{"formula": "α-cristobalite SiO2(101) with 4.9 single silanols per nm²", "case": "band of the bend of OH bonded to Si (mixed with the bend of OH bonded to Ge; the higher in wavenumber of 2 such; one mode per cell) at the reacting site before the step Ge-O-H* + HfCl4 → Ge-O-HfCl3* + HCl (earlier: GeCl4 binds at O-H and loses Cl as HCl, then H2O replaces the grafted group's Cl with OH, releasing HCl (three times)), 1.6 nm² cell", "xc": "DFT-PBEsol", "remark": "not checked against measurements; rough, from few k-points", "IR intensity per cell summed over both in-plane directions [km/mol]": 2.1}